Simulation summary

pristine AlN(10-10), etch step COF2(g) → COF (on 1 Al and 1 N) + F (on 1 Al), with the surface's Al-N formed, and Al-N parted (COF2 breaking its C-F bond), lateral cell size: 0.93 nm² by HSE06-D3(BJ)//r²SCAN+rVV10 (remark: crowded by its periodic images) → theoretical band gap of the thin slab before the reaction step, including surface states 3.89 eV, slab HOMO energy vs. vacuum before the reaction step -6.34 eV, slab LUMO energy vs. vacuum before the reaction step -2.45 eV, theoretical energy gap E_g of the thin slab with its surface states after reaction, before product desorption 3.98 eV
Si(001)-2×1 surface terminated by a top layer of Ge, otherwise free of adsorbates, reaction SbH* → Sb* + H* (decomposition of an adsorbed fragment; the group's H moves to a surface Ge atom that is two bonds from its site) bridging the two atoms of one dimer (Ge and Ge), computational cell spanning 2.36 nm^2 by r²SCAN+rVV10 (remark: its k-points omit Γ, so the gap may be too wide; the path was followed in a higher electronic state) → theoretical band gap E_g of the thin slab with its surface states in the product-adsorbed configuration 0.63 eV
amorphous SiO2 surface bearing 4.1 OH per square nanometer, etch step (*O)SiF3 + CHF3(g) → *OCHF2 + SiF4(g) (CHF3 breaking the last Si-O back bond; once the site has reacted with 2 HF), at the Si atom initially coordinated to three F at 1.56, 1.57 and 1.57 Å and one O at 1.60 Å, breaking the 1.60 Å bond, 1.45 nm² supercell by HSE06-D3(BJ)//r²SCAN+rVV10 (remark: one patch of a glass that a learned potential made; one site of one small amorphous model; the surface is metastable, as it has a lower form) → theoretical band gap of the thin slab before the reaction step, including surface states 7.52 eV, slab HOMO energy vs. vacuum before the reaction step -9.15 eV, slab LUMO energy vs. vacuum before the reaction step -1.62 eV, theoretical thin-slab band gap including surface states after the reaction step and removal of any gaseous product 7.36 eV, vacuum-aligned highest occupied level of the product slab, free of gaseous products -9.02 eV, vacuum-referenced energy of the slab's lowest unoccupied state after reaction and desorption of any volatile product -1.66 eV
hydroxylated α-Al2O3(0001), with 15.3 bridging OH per nm², reaction O-H* + Al(OMe)3 → O-Al(OMe)2* + MeOH (first ligand exchange), 1.37 nm² cell by r²SCAN+rVV10 → theoretical thin-slab band gap including surface states before the reaction 4.98 eV, theoretical E_gap (thin slab, incl. surface states, TS) 5.20 eV, theoretical band gap of the thin slab after the reaction step (surface states included, any gas-phase product removed) 4.93 eV
Si(111):H (1 H per top Si), etch step (*Si)2SiI2 + I2(g) → (*Si)SiI3 + *SiI (I2 breaking the Si-Si back bond; once the site has reacted with 1 HI), lateral cell size: 1.15 nm² by r²SCAN+rVV10 (remark: its k-points omit Γ, so the gap may be too wide) → theoretical band gap of the thin slab before the reaction step, including surface states 1.47 eV
β-Si3N4(0001) (NH2: 6.0/nm², NH: 6.0/nm²), reaction Ga-N-H* + TiCl4 → Ga-N-TiCl3* + HCl (next cycle's ligand exchange; following N-H* + GaMe3 → N-GaMe2* + CH4 and then N-GaMe2* + NH3 → N-GaMe(NH2)* + CH4 and then N-GaMe(NH2)* + NH3 → N-Ga(NH2)2* + CH4; the grafted Ga is bonded to one N and one NH2 of the surface), computational cell spanning 1.50 nm^2 by HSE06-D3(BJ)//r²SCAN+rVV10 → theoretical thin-slab band gap including surface states before the reaction 4.24 eV, slab HOMO energy vs. vacuum before reaction -5.10 eV, energy of the slab's lowest unoccupied state relative to the vacuum level before reaction -0.86 eV, theoretical band gap of the thin slab after the reaction step (surface states included, any gas-phase product removed) 3.35 eV, vacuum-aligned highest occupied eigenvalue of the slab in the final state without any gas-phase product -6.31 eV, vacuum-referenced LUMO level of the slab after the step and desorption of any gaseous product -2.95 eV
clean AlAs(110) surface, reaction GaCl3(g) → GaCl2* + Cl* (dissociative adsorption; GaCl2 goes to the As atom and Cl to the Al atom) at two bonded surface atoms (bare Al and bare As), computational cell spanning 1.36 nm^2 by HSE06-D3(BJ)//r²SCAN+rVV10 (remark: its k-points omit Γ, so the gap may be too wide; the saddle may be that of another motion) → theoretical E_gap (thin slab, incl. surface states, TS) 2.27 eV